Calculated properties

| formula | space group | method | spectral extent of optical hyperbolicity [eV] | absorptive part ε_2 of the interband dielectric function averaged from 800 to 2500 nm |
|---|---|---|---|---|
| Pt5SnGe | P4/mmm | r2SCAN | 0.00 | 32 |